Calculated properties

- MoPbBa2O6 (space group R3, No. 146): PBEsol with ACBN0's U's average ACBN0 Hubbard U on the p orbitals of the most electronegative anion 7.0 eV